ε1-Cu3Ge (Pmmn, no. 59) ((001) top surface, in-plane current perpendicular to [100], single crystal, fully diffuse surfaces, setting with a < b) was studied in r²SCAN + a Boltzmann size-effect model (remark: not checked against measurements; its bulk resistivity comes from a calculation that missed its lab check), where its thin-film resistivity at 295 K and 5 nm thickness equals 14.8 micro-ohm cm, its thin-film resistivity at 295 K and 10 nm thickness equals 11.3 micro-ohm cm and its thin-film resistivity at 295 K and 20 nm thickness equals 9.42 micro-ohm cm. The reaction O-H* + HfCl4 → O-HfCl3* + HCl at a full inhibitor layer of ethanethiol (bound by EtSH + OH* → C2H5S* + H2O; 3.3 per nm²) on amorphous HfO2 with 6.7 OH/nm² (in-plane cell area 1.19 nm²) was studied in HSE06-D3(BJ)//r²SCAN+rVV10 (remark: not checked against measurements; one patch of a glass that a learned potential made; the separated products may be too high), where its reaction energy from the separated reactants to the separated products equals -0.83 eV. The band of the antisymmetric N-C stretch of CH3 bonded to N (mixed with the skeletal bend at Si bonded to C, two N and O; the higher in wavenumber of 2 such; one mode per cell) at the reacting site after the step O-H* + SiMe2(NMe2)2 → O-SiMe(NMe2)2* + CH4 on OH-terminated α-cristobalite SiO2(101) with 4.9 single Si-OH groups per nm² (1.6 nm² per periodic cell) was studied in DFT-PBEsol (remark: not checked against measurements; the product may have lower forms), where its IR intensity per cell with the field normal to the surface equals 15 km/mol. Within harmonic transition-state theory on r²SCAN+rVV10//rev-vdW-DF2, the decomposition of the SiN adsorbate to N and Si adatoms on aluminum-terminated RuAl(100) (remark: the same calculation in rev-vdW-DF2 missed its lab check on barriers) is found to have a log10 of the forward rate coefficient in s⁻¹ at 200 °C of -0.6, a log10 of the forward rate coefficient in s⁻¹ at 300 °C of 1.8, a log10 of the forward rate coefficient in s⁻¹ at 400 °C of 3.5 and a base-10 logarithm of the per-site reverse rate constant in s⁻¹ at 300 °C and unit coverages of 4.1. an antiparallel bilayer of MoSe2 sliding from AbA BaB to AbA CbC stacking (atomic planes listed from the bottom, A/B/C for anions and a/b/c for cations) was studied in r²SCAN+rVV10, where its lattice constant (fixed at the monolayer value) equals 3.302 Å. Within r²SCAN+rVV10, the reaction O-[C3H9Si]* + HfCl4 → O-HfCl3* + [C3H9Si]Cl at a full inhibitor layer of (dimethylamino)trimethylsilane (bound by SiMe3(NMe2) + H* → SiC3H9* + C2H7N; 3.0 per nm²), less one molecule per cell, on hydroxylated monoclinic ZrO2(-111), with 4.5 bridging OH per nm² (1.33 nm² cell) is found to have a reacting Si-Cl distance at the transition state of 2.34 Å, a reacting Hf-O distance at the transition state of 1.93 Å, a reacting Si-O distance at the transition state of 2.31 Å and a reacting Hf-Cl distance at the transition state of 2.61 Å. Within LAK on r²SCAN geometries, a Ga atom (bonded to 4 O; 3.87 Å from the defect) at an O vacancy (charge 0; the missing O was bonded to 1 In and 3 Zn; nearest metals In at 1.5 Å, Zn at 2.0 Å, Zn at 2.1 Å, Zn at 2.2 Å and Ga at 3.9 Å) in InGaZnO4 with an amorphous structure (remark: such values missed their lab check; a learned potential made the glass) is found to have a quadrupole interaction constant C_Q of the ⁷¹Ga nucleus of -9.7 MHz. CCHC(C)CHCHCC adsorbed on Ru(0001) precovered with 3.9 CO per nm² (1.02 nm² cell) was studied in r²SCAN+rVV10//rev-vdW-DF2 (remark: the same calculation in rev-vdW-DF2 missed its lab check on clean surfaces), where its E_form using CH4 gas and H2 gas as references equals 9.58 eV and its shift in adsorption energy vs. the clean surface (positive if weaker) equals 0.45 eV. The reaction Ru(tmm)(CO)3 → C7H5O3Ru* + H* (by C-H scission; Ru(tmm)(CO)3 = tricarbonyl(trimethylenemethane)ruthenium) at a full inhibitor layer of butylphosphonic acid (bound by BuPO3H2 → PC4H10O3* + ½ H2; 5.4 per nm²) on bare (110) face of tungsten (1.48 nm² slab cell, gas phase at 10 Pa) was studied in transition-state theory on optB88-vdW//r²SCAN+rVV10 (remark: not checked against measurements; from a constrained structure, not a true saddle; the inhibitors move aside, over an unknown barrier; with estimated vibrations), where its Arrhenius Ea of the reaction from the adsorbed state at 250 °C equals 5.00 eV, its log10(k/s⁻¹) from the adsorbed state at 250 °C equals -37.8 and its log10 of the reactive sticking probability at 250 °C equals -50.7. Within PBE0-D3(BJ), gaseous PtCpMe3 is found to have a shortest centre–ligand Pt–C bond length of 2.048 Å, a longest Pt–C distance from central atom to ligand of 2.320 Å, an IAO atomic charge at the Pt centre of 1.02 e and a Bader partial charge on the Pt centre of 0.53 e. Within DFT-HSE06, the C_i defect in alpha-AlF3 (R-3c, no. 167) (remark: the guest may have taken a host atom's site) is found to have a shortest C–F separation, defect charge +4 of 1.30 Å. Within DFT-r2SCAN, Cl substituting for Al at the metastable form of the coincidence interface of NiAl(110) with N-terminated wurtzite AlN(000-1) (substitutional at the most loosely packed Al site, 0.93 nm² per solute, 8:11 supercell matching, rotation 12.4°, in-plane strain in AlN of 3.7% and -2.7%) (remark: not checked against measurements; an idealized interface, with no sites tried inside the AlN; the clean interface may be only metastable) is found to have a solute segregation energy, referenced to a substitutional site in bulk NiAl (negative values favour segregation) of -2.44 eV. Within ωB97X-D3(BJ), the product complex of the gas-phase ligand exchange IrF6 + Al(CH3)3 → Ir(CH3)F5 + Al(CH3)2F (quartet) is found to have a length of the Ir–F bond that is cleaved in the reaction of 3.99 Å, an Ir-F Mayer bond order (bond broken by the reaction) of 0.00, a length of the Al–C bond that is cleaved in the reaction of 4.72 Å, an Al-C Mayer bond order (bond broken by the reaction) of 0.00, an Ir-C bond distance (bond that forms during the reaction) of 2.02 Å and a bond order (Mayer) of the Ir–C bond formed on going from reactants to products of 1.01. one Kr atom on free-standing monolayer h-BN with a four-atom hole (one N and its three neighbours) whose 6 rim atoms are replaced by O was studied in transition-state theory on rev-vdW-DF2 on r²SCAN+rVV10 geometries (remark: not checked against measurements; rough, by a factor of ten or more; no tunnelling), where its log10 of the permeation rate per pore in s⁻¹ from the gas at 1 bar and 25 °C equals -28.8 and its log10 of the permeation rate per pore in s⁻¹ from the gas at 1 bar and 400 °C equals -9.6. Sc- and Nb-codoped o-HfO2 (Pca2₁), Sc at 12.5% and Nb at 12.5% of the cation sublattice (zero stress, single Hf24Sc4Nb4O64 SQS, single domain, axis 1 ∥ long axis, axis 3 ∥ P (fluorite reference)) was studied in DFT-PBEsol (remark: not checked against measurements), where its elastic stiffness coefficient c44 (Voigt notation) equals 86 GPa, its elastic stiffness coefficient c55 (Voigt notation) equals 86 GPa and its elastic stiffness coefficient c66 (Voigt notation) equals 126 GPa. an additional H atom in a-WSi2 (in one cell, at the most stable site, with nearby atoms W 1.78, Si 1.79, Si 2.55 Å away, without zero-point energy) was studied in DFT-r2SCAN (remark: not checked against measurements; a learned potential made the glass), where its solution energy per atom at the energetically most favourable site, relative to H2(g) equals 0.02 eV. Interstitial C next to interstitial H in C (Fd-3m) (charge -1, Cs symmetry, local vibrational mode: the 7th highest of 7 found about its light atoms, mostly of atoms other than the defect's H and C) was studied in DFT-r2SCAN, where its mode kinetic energy fraction on the larger contributor of 2 nearby C atoms equals 0.22, its kinetic-energy fraction of the mode carried by the higher-contributing of 2 C atoms 1.44 Å from the defect's C equals 0.21, its fraction of the mode's kinetic energy on a C atom 1.44 Å from the defect C (smaller fraction of 2 such atoms) equals 0.15 and its mode kinetic energy fraction on the smaller contributor of 2 nearby C atoms equals 0.12. Within r²SCAN-D4//ωB97X-D3(BJ), the vapor-phase elimination of atomic Br from RuBr2(CO)4 to give RuBr(CO)4 (remark: not checked against measurements) is found to have a bond dissociation energy at 0 K of 2.62 eV. the gas-phase ligand exchange Al(CH3)2Cl + Si2H6 → AlH(CH3)Cl + CH3SiH2SiH3 was studied in PW6B95-D3(BJ)//ωB97X-D3(BJ) (remark: not checked against measurements), where its enthalpy of reaction at 298 K equals 9.5 kJ/mol. An O atom (bonded to 3 In; 3.00 Å from the defect) at an O vacancy holding one H (charge -1; as H on metal; the missing O was bonded to 4 In; nearest metals In at 1.9 Å, In at 2.4 Å, In at 2.7 Å, In at 2.9 Å and In at 3.5 Å) in amorphous indium gallium zinc oxide with an atomic ratio of In:Ga:Zn = 2:1:1 was studied in LAK on r²SCAN geometries (remark: such values missed their lab check; a learned potential made the glass; it may ionize in a larger cell; metals trap two of the electrons, and in HSE06 such forms are almost never as stable as charge +1), where its electric quadrupole coupling constant C_Q of the O-17 nucleus equals 3.93 MHz. Within r²SCAN-D4/SMD//B3LYP-D4 with 12 explicit outer waters, the aqueous-phase conversion of [Zn(OH)(H2O)5]⁺ to [Zn(OH)2(H2O)3] with release of H2O and H⁺ (remark: the same calculation in ωB97M-V/SMD missed its lab check; the method's mean absolute error on like measurements is 2.6 log units) is found to have a negative base-10 logarithm of the acid dissociation constant at 25 °C of 7.3. silicon on hafnium's site in a stack of monoclinic HfO2(010) sandwiched between Mo(110) electrodes (interface 1, 2.9 Å from the electrode's outermost plane, site bonded to 1 Mo and 5 O, 9.4×10¹³ /cm²) was studied in DFT-PBEsol (remark: one site in one model; includes another atom's leaving its site), where its change in the electrode's Bader electron count caused by the defect equals -0.73 and its Bader charge of the Si atom equals 1.95 e. Ca_Al–H_i in alpha-Al2O3 (charge 0, C1 symmetry, local vibrational mode: the highest of 2, mainly a stretch of O-H) was studied in RPBE at r²SCAN's lattice, where its harmonic frequency equals 3290 cm⁻¹. As on Ge's site next to C on Ge's site in diamond-cubic Ge (Fd-3m) (at the measured lattice, charge -1, atom: C with 3 Ge at 1.95 to 1.96 Å, part of the defect) was studied in DFT-r2SCAN, where its C Bader charge q (ground state) equals -1.23 e.